## trigonal SrMgPt2Ge2 [P-3m1, no. 164]
r2SCAN results
electronic density of states at the Fermi level N(E_F): 0.38 per eV per atom

## tetragonal CrRh9Pt2 [P4/mmm, no. 123]
r2SCAN results
electronic density of states at the Fermi level N(E_F): 1.20 per eV per atom

## monoclinic VPd2Pt4 [C2/m, no. 12]
r2SCAN results
V 3d PDOS per atom integrated over occupied states: 3.7
occupied V 3d band center relative to the Fermi level: -2.22 eV
Pd 4d PDOS per atom integrated over occupied states: 9.2
occupied Pd 4d band center relative to the Fermi level: -3.24 eV
Pt 5d PDOS per atom integrated over occupied states: 8.9
occupied Pt 5d band center relative to the Fermi level: -3.47 eV

## tetragonal Ta5Nb4Mo [P4/mmm, no. 123]
r2SCAN results
shear modulus G: 50.2 GPa
elastic modulus (E): 139 GPa
Poisson's ratio: 0.38
theoretical density: 12.8 g/cm^3
modulus of hydrostatic compression: 197 GPa
elastic anisotropy (universal index): 0.20

## cubic Y4PtZn [F-43m, no. 216]
r2SCAN results
CIELAB lightness L*: 80
redness (a*): -2
b*: -4
chroma (C*_ab): 4

## rhombohedral Zr6CBi [R-3, no. 148]
r2SCAN results
CIELAB lightness L*: 77
redness (a*): -1
b*: 1
chroma (C*_ab): 2

## W3O8 [Cmmm]
r²SCAN+U results
small-sphere absorption in water over the 400–700 nm range: 3.4 μm²/μm³
small-sphere absorption in water over the 700–1350 nm range: 19 μm²/μm³

## tetragonal Ru4ZnAl5 [P4/mmm, no. 123]
r2SCAN results
real part of the relative permittivity at 633 nm: 1.6
absorptive part ε_2 of the complex permittivity for 633 nm light: 13

## tetragonal CaCu6Ga2 [P4/mmm, no. 123]
r2SCAN results
worst-axis resistivity scaling figure of merit ρ_0 × λ: 15.2 ×10⁻¹⁶ Ω m²

## orthorhombic Ti5Au6Al [Immm, no. 71]
r2SCAN results
electric field gradient V_zz at Al: -0.75 ×10²¹ V/m²
quadrupole asymmetry parameter for aluminum: 0.73
absolute value of the nuclear quadrupole coupling constant of aluminum: 2.67 MHz
highest NQR transition frequency for Al: 0.740 MHz

## Na2GaPuBr6 [R3]
r²SCAN+U results
VBM offset between the two spin channels: 0.23 eV
absolute difference between majority- and minority-spin CBM energies: 1.69 eV

## rhombohedral AgSeS [R3m, no. 160]
r2SCAN results
Ag 4d PDOS per atom integrated over occupied states: 9.7
occupied Ag 4d band center relative to the Fermi level: -4.21 eV
Se 4p PDOS per atom integrated over occupied states: 4.3
occupied Se 4p band center relative to the Fermi level: -3.55 eV
S 3p PDOS per atom integrated over occupied states: 4.5
occupied S 3p band center relative to the Fermi level: -3.87 eV

## orthorhombic Ba2OBr2 [Ibam, no. 72]
r²SCAN+rVV10 results
valence-band separation E_v1 − E_v2: 0.03 eV

## BaAg3Au [I4mm]
r2SCAN results
DOS(E_F) (with SOC): 0.30 per eV per atom

## orthorhombic YPdPtAu [Pmmm, no. 47]
r2SCAN results
electronic density of states at the Fermi level N(E_F): 0.17 per eV per atom

## orthorhombic Ti5Sn2As2 [Cmce, no. 64]
r2SCAN results
Ti 3d PDOS per atom integrated over occupied states: 3.0
occupied Ti 3d band center relative to the Fermi level: -1.79 eV
Sn 5s PDOS per atom integrated over occupied states: 1.4
occupied Sn 5s band center relative to the Fermi level: -7.83 eV
Sn 5p PDOS per atom integrated over occupied states: 3.1
occupied Sn 5p band center relative to the Fermi level: -2.66 eV

## hexagonal Y3RuIn3Sn2 [P-62m, no. 189]
r2SCAN results
interband contribution to ε_2 at 0.5 eV: 14
interband contribution to ε_2 at 0.75 eV: 19
interband contribution to ε_2 at 1 eV: 25
interband contribution to ε_2 at 1.25 eV: 18
interband contribution to ε_2 at 1.5 eV: 23
interband contribution to ε_2 at 2 eV: 17

## tetragonal BaCa2Mg3 [P4/mmm, no. 123]
r2SCAN results
elastic constant C11: 24.1 GPa
elastic constant C12: 22.0 GPa
elastic constant C13: 18.9 GPa
elastic constant C33: 29.2 GPa
elastic constant C44: 19.2 GPa
elastic constant C66: 24.5 GPa

## monoclinic MgAl2Te2Se2 [C2, no. 5]
r²SCAN+rVV10 results
average volume per atom: 29 Å3/atom

## NiIr3 [R-3m]
r2SCAN results
small-sphere absorption in water over the 400–700 nm range: 8.3 μm²/μm³
small-sphere absorption in water over the 700–1350 nm range: 1.8 μm²/μm³

## trigonal Pu2PON [P3m1, no. 156]
r2SCAN results
average volume per atom: 17 Å3/atom

## trigonal RbHoCdBr6 [P-31c, no. 163]
r²SCAN+rVV10 results
average volume per atom: 36 Å3/atom

## monoclinic NiPd6Pt2 [C2/m, no. 12]
r2SCAN results
free-carrier plasma frequency: 4.72 eV
RMS Fermi velocity: 3.22 ×10⁵ m/s
ρ_0λ product: 9.23 ×10⁻¹⁶ Ω m²
ω_p,min: 4.35 eV
largest principal plasma frequency: 5.00 eV
figure of merit ρλ along the optimal transport axis: 8.61 ×10⁻¹⁶ Ω m²

## monoclinic Au7Sb [C2/m, no. 12]
r2SCAN results
average volume per atom: 19 Å3/atom